First-principles data

With r²SCAN+rVV10, we obtain for initially clean rutile GeO₂(110) with 5.6 adsorbed HF molecules per nm² (1.07 nm² supercell) (remark: from a provisional projection; sensitive to the slab's thickness) a H-O ICOHP (avg.), added H attached to 1 O of -9.01 eV and an ICOBI bond index of the H–O bonds, averaged over added H with O coordination number 1 of 0.72.
With r²SCAN+rVV10, we obtain for a rearranged form of hydroxylated tetragonal SrTiO3(001), SrO-ended, with OH that bridge two Sr and lattice OH, after adsorbing 5.0 HCl per nm² (1.21 nm² cell) (remark: a rebuilt layer, which a real surface needn't reach; from a provisional projection) a H-O ICOHP (avg.), added H attached to 1 O of -9.31 eV and an ICOBI bond index of the H–O bonds, averaged over added H with O coordination number 1 of 0.77.